{"formula": "HfZrCN", "sg": "I4_1md, No. 109", "xc": "PET-MAD-S 1.6 (machine-learned potential)", "shear modulus (Hill average) [GPa]": 161.2, "Young's modulus (Hill average) [GPa]": 384.3, "elastic constant C11 [GPa]": 493.7, "elastic constant C12 [GPa]": 72.47, "elastic constant C13 [GPa]": 67.75, "elastic constant C33 [GPa]": 468.5}
{"formula": "Ta3Au", "sg": "Cmmm, No. 65", "xc": "PET-OMAD-S (machine-learned potential)", "shear modulus (Hill average) [GPa]": 49.46, "Young's modulus (Hill average) [GPa]": 136.5, "Poisson's ratio (Hill average)": 0.380, "longitudinal speed of sound in a polycrystal [km/s]": 3.804, "transverse speed of sound in a polycrystal [km/s]": 1.672, "elastic Debye temperature [K]": 217.1}
{"formula": "PtSe2Cl6", "sg": "P-1, No. 2", "xc": "PET-OMat-S+D3(BJ) (machine-learned potential)", "shear modulus (Hill average) [GPa]": 5.31, "Young's modulus (Hill average) [GPa]": 13.65, "Poisson's ratio (Hill average)": 0.284}
{"formula": "Au2Pd2SnSb", "sg": "I4mm, No. 107", "xc": "SevenNet-l3i5 (machine-learned potential)", "shear modulus (Hill average) [GPa]": 18.38, "Young's modulus (Hill average) [GPa]": 51.83, "elastic constant C11 [GPa]": 113.6, "elastic constant C12 [GPa]": 75.28, "elastic constant C13 [GPa]": 87.88, "elastic constant C33 [GPa]": 151.0}
{"formula": "TaSiGe", "sg": "P4/nmm, No. 129", "xc": "PET-OMAD-S (machine-learned potential)", "shear modulus (Hill average) [GPa]": 91.05, "Young's modulus (Hill average) [GPa]": 229.5, "elastic constant C11 [GPa]": 232.9, "elastic constant C12 [GPa]": 130.9, "elastic constant C13 [GPa]": 101.9, "elastic constant C33 [GPa]": 302.0}
{"formula": "Al6GaN3As4", "sg": "R3m, No. 160", "xc": "SevenNet-l3i5 (machine-learned potential)", "shear modulus (Hill average) [GPa]": 28.83, "Young's modulus (Hill average) [GPa]": 77.42, "elastic constant C11 [GPa]": 115.1, "elastic constant C12 [GPa]": 59.55, "elastic constant C13 [GPa]": 57.74, "elastic constant C33 [GPa]": 167.8}
{"formula": "Mo2IrRu5Al4", "sg": "I4/mmm", "xc": "PET-OMAD-S (machine-learned potential)", "shear modulus (Hill average) [GPa]": 115.2, "Young's modulus (Hill average) [GPa]": 297.4, "highest zone-centre vibration of the computed cell [cm⁻¹]": 388.2, "energy of mixing from MoIr3Al2 and MoRu3Al2 in the P4/mmm structure [meV/atom]": -14.72, "Poisson's ratio (Hill average)": 0.291, "longitudinal speed of sound in a polycrystal [km/s]": 6.197}
{"formula": "BaSr3Cl4Br4", "sg": "I4mm, No. 107", "xc": "PET-OMAD-S (machine-learned potential)", "shear modulus (Hill average) [GPa]": 11.90, "Young's modulus (Hill average) [GPa]": 31.83, "highest zone-centre vibration of the computed cell [cm⁻¹]": 178.6, "energy of mixing from SrClBr and BaClBr in the P4/nmm structure [meV/atom]": 4.385, "Poisson's ratio (Hill average)": 0.338, "longitudinal speed of sound in a polycrystal [km/s]": 3.551}
{"formula": "TiAg2", "sg": "P4/nmm", "xc": "SevenNet-l3i5 (machine-learned potential)", "shear modulus (Hill average) [GPa]": 29.19, "Young's modulus (Hill average) [GPa]": 79.93, "elastic constant C11 [GPa]": 142.6, "elastic constant C12 [GPa]": 67.37, "elastic constant C13 [GPa]": 92.13, "elastic constant C33 [GPa]": 131.0}
{"formula": "Ga4AlP4Sb", "sg": "Imm2, No. 44", "xc": "MACE-MPA-0 (machine-learned potential)", "shear modulus (Hill average) [GPa]": 39.12, "Young's modulus (Hill average) [GPa]": 99.79, "Poisson's ratio (Hill average)": 0.276, "Vickers hardness (empirical estimate) [GPa]": 5.907, "longitudinal speed of sound in a polycrystal [km/s]": 5.561, "transverse speed of sound in a polycrystal [km/s]": 3.095}
{"formula": "gallium vanadate", "sg": "I4_1/a, No. 88", "xc": "PET-MAD-S 1.6 (machine-learned potential)", "shear modulus (Hill average) [GPa]": 30.57, "Young's modulus (Hill average) [GPa]": 76.11, "elastic constant C11 [GPa]": 181.1, "elastic constant C12 [GPa]": 108.9, "elastic constant C13 [GPa]": 33.17, "elastic constant C33 [GPa]": 19.83}
{"formula": "ScPd2Si2", "sg": "I4/mmm, No. 139", "xc": "SevenNet-l3i5 (machine-learned potential)", "shear modulus (Hill average) [GPa]": 28.89, "Young's modulus (Hill average) [GPa]": 80.98, "elastic constant C11 [GPa]": 148.8, "elastic constant C12 [GPa]": 123.3, "elastic constant C13 [GPa]": 122.8, "elastic constant C33 [GPa]": 219.2}
{"formula": "InGa3Te2S2", "sg": "P3m1", "xc": "vdW-DF3-opt1", "shear modulus (Hill average) [GPa]": 16.77, "Young's modulus (Hill average) [GPa]": 42.09, "elastic constant C11 [GPa]": 72.58, "elastic constant C12 [GPa]": 23.31, "elastic constant C13 [GPa]": 12.39, "elastic constant C33 [GPa]": 35.60}
{"formula": "Hg2SnSiSb4", "sg": "I-4, No. 82", "xc": "SevenNet-0 (machine-learned potential)", "shear modulus (Hill average) [GPa]": 7.59, "Young's modulus (Hill average) [GPa]": 21.39, "elastic constant C11 [GPa]": 46.66, "elastic constant C12 [GPa]": 37.45, "elastic constant C13 [GPa]": 34.65, "elastic constant C33 [GPa]": 45.73}
{"formula": "IrRhCu2", "sg": "P4mm, No. 99", "xc": "PET-OMat-S (machine-learned potential)", "shear modulus (Hill average) [GPa]": 92.84, "Young's modulus (Hill average) [GPa]": 240.2, "elastic constant C11 [GPa]": 338.7, "elastic constant C12 [GPa]": 115.8, "elastic constant C13 [GPa]": 157.4, "elastic constant C33 [GPa]": 226.0}
{"formula": "titanium diselenide", "sg": "Fd-3m, No. 227", "xc": "PBEsol", "shear modulus (Hill average) [GPa]": 24.70, "Young's modulus (Hill average) [GPa]": 63.35, "elastic constant C11 [GPa]": 72.86, "elastic constant C12 [GPa]": 36.43, "elastic constant C44 [GPa]": 30.28, "Poisson's ratio (Hill average)": 0.283}
{"formula": "CoNi2In2", "sg": "P3m1, No. 156", "xc": "r2SCAN", "remark": "doubtful", "shear modulus (Hill average) [GPa]": 26.83, "Young's modulus (Hill average) [GPa]": 74.69, "elastic constant C11 [GPa]": 158.4, "elastic constant C12 [GPa]": 119.2, "elastic constant C13 [GPa]": 76.87, "elastic constant C33 [GPa]": 177.3}
{"formula": "TaMoN2", "sg": "P321, No. 150", "xc": "PET-OMAD-S (machine-learned potential)", "shear modulus (Hill average) [GPa]": 119.8, "Young's modulus (Hill average) [GPa]": 318.4, "elastic constant C11 [GPa]": 432.5, "elastic constant C12 [GPa]": 286.6, "elastic constant C13 [GPa]": 186.6, "elastic constant C33 [GPa]": 612.6}
{"formula": "Sc2SnS4", "sg": "C2/m, No. 12", "xc": "PBEsol", "shear modulus (Hill average) [GPa]": 28.38, "Young's modulus (Hill average) [GPa]": 72.95, "highest zone-centre vibration of the computed cell [cm⁻¹]": 322.4, "Poisson's ratio (Hill average)": 0.285, "longitudinal speed of sound in a polycrystal [km/s]": 5.188, "transverse speed of sound in a polycrystal [km/s]": 2.844}
{"formula": "NbMo2C2", "sg": "R-3m, No. 166", "xc": "PET-OMAD-S (machine-learned potential)", "shear modulus (Hill average) [GPa]": 63.17, "Young's modulus (Hill average) [GPa]": 175.4, "elastic constant C11 [GPa]": 407.0, "elastic constant C12 [GPa]": 168.9, "elastic constant C13 [GPa]": 197.3, "elastic constant C33 [GPa]": 421.8}
{"formula": "As2OSeS", "sg": "P1", "xc": "SevenNet-0+D3(BJ) (machine-learned potential)", "shear modulus (Hill average) [GPa]": 8.61, "Young's modulus (Hill average) [GPa]": 22.34, "highest zone-centre vibration of the computed cell [cm⁻¹]": 683.5, "Poisson's ratio (Hill average)": 0.297}
{"formula": "SrRuZn", "sg": "P-6m2", "xc": "PET-OMat-S (machine-learned potential)", "shear modulus (Hill average) [GPa]": 21.51, "Young's modulus (Hill average) [GPa]": 57.29, "elastic constant C11 [GPa]": 106.7, "elastic constant C12 [GPa]": 69.74, "elastic constant C13 [GPa]": 37.04, "elastic constant C33 [GPa]": 56.93}
{"formula": "MgZn5S2Te4", "sg": "Cm, No. 8", "xc": "HISS", "shear modulus (Hill average) [GPa]": 26.78, "Young's modulus (Hill average) [GPa]": 69.39, "highest zone-centre vibration of the computed cell [cm⁻¹]": 317.1, "energy of mixing from Zn3STe2 and Mg3STe2 in the Imm2 structure [meV/atom]": -9.240, "Poisson's ratio (Hill average)": 0.296, "longitudinal speed of sound in a polycrystal [km/s]": 4.318}
{"formula": "Ba2Mg2TeSe3", "sg": "Pm, No. 6", "xc": "SevenNet-l3i5 (machine-learned potential)", "shear modulus (Hill average) [GPa]": 15.93, "Young's modulus (Hill average) [GPa]": 41.03, "highest zone-centre vibration of the computed cell [cm⁻¹]": 223.8, "energy of mixing from BaMgTe2 and BaMgSe2 in the R3m structure [meV/atom]": 1.298, "Poisson's ratio (Hill average)": 0.288, "longitudinal speed of sound in a polycrystal [km/s]": 3.375}
{"formula": "Ca4AsSeSCl", "sg": "I-4m2, No. 119", "xc": "LDA", "shear modulus (Hill average) [GPa]": 36.79, "Young's modulus (Hill average) [GPa]": 89.64, "highest zone-centre vibration of the computed cell [cm⁻¹]": 239.1, "energy of mixing from Ca4AsS2Cl and Ca4AsSe2Cl in the I4/mmm structure [meV/atom]": 1.266, "Poisson's ratio (Hill average)": 0.218, "longitudinal speed of sound in a polycrystal [km/s]": 5.528}
{"formula": "CaAg2SiS4", "sg": "I222, No. 23", "xc": "MACE-MPA-0 (machine-learned potential)", "shear modulus (Hill average) [GPa]": 12.27, "Young's modulus (Hill average) [GPa]": 33.77, "highest zone-centre vibration of the computed cell [cm⁻¹]": 478.0, "Poisson's ratio (Hill average)": 0.376, "longitudinal speed of sound in a polycrystal [km/s]": 3.924, "transverse speed of sound in a polycrystal [km/s]": 1.747}
{"formula": "InGaAl2Sb4", "sg": "P-42m, No. 111", "xc": "PET-OMat-S+D3(BJ) (machine-learned potential)", "shear modulus (Hill average) [GPa]": 24.48, "Young's modulus (Hill average) [GPa]": 62.84, "elastic constant C11 [GPa]": 69.84, "elastic constant C12 [GPa]": 37.74, "elastic constant C13 [GPa]": 37.83, "elastic constant C33 [GPa]": 69.41}
{"formula": "Ba3CaS4", "sg": "P4/mmm, No. 123", "xc": "PET-OMAD-S+D3(BJ) (machine-learned potential)", "shear modulus (Hill average) [GPa]": 27.32, "Young's modulus (Hill average) [GPa]": 69.59, "elastic constant C11 [GPa]": 85.35, "elastic constant C12 [GPa]": 52.63, "elastic constant C13 [GPa]": 15.33, "elastic constant C33 [GPa]": 124.0}
{"formula": "Cd2Zn3S4Se", "sg": "R3m", "xc": "PET-OMAD-S (machine-learned potential)", "shear modulus (Hill average) [GPa]": 23.73, "Young's modulus (Hill average) [GPa]": 63.51, "elastic constant C11 [GPa]": 96.59, "elastic constant C12 [GPa]": 50.70, "elastic constant C13 [GPa]": 43.27, "elastic constant C33 [GPa]": 122.8}
{"formula": "Mo4Al3", "sg": "I4/mmm, No. 139", "xc": "PET-OMat-S (machine-learned potential)", "shear modulus (Hill average) [GPa]": 83.76, "Young's modulus (Hill average) [GPa]": 216.3, "elastic constant C11 [GPa]": 266.8, "elastic constant C12 [GPa]": 129.5, "elastic constant C13 [GPa]": 133.1, "elastic constant C33 [GPa]": 230.4}
{"formula": "Ba2ZnCdSn2", "sg": "C2/m, No. 12", "xc": "MACE-MPA-0 (machine-learned potential)", "shear modulus (Hill average) [GPa]": 19.55, "Young's modulus (Hill average) [GPa]": 48.45, "highest zone-centre vibration of the computed cell [cm⁻¹]": 153.7, "Poisson's ratio (Hill average)": 0.239, "longitudinal speed of sound in a polycrystal [km/s]": 3.169, "transverse speed of sound in a polycrystal [km/s]": 1.856}
{"formula": "MgGeZn2SO3", "sg": "Pmm2", "xc": "PBEsol", "shear modulus (Hill average) [GPa]": 15.73, "Young's modulus (Hill average) [GPa]": 43.54, "highest zone-centre vibration of the computed cell [cm⁻¹]": 619.7, "Poisson's ratio (Hill average)": 0.384, "longitudinal speed of sound in a polycrystal [km/s]": 4.640, "transverse speed of sound in a polycrystal [km/s]": 2.016}